At the rev-vdW-DF2 level, rhombohedral PbLa2I2 (lead lanthanum iodide) in R-3m shows a magnetic moment of 0.00 μB per atom.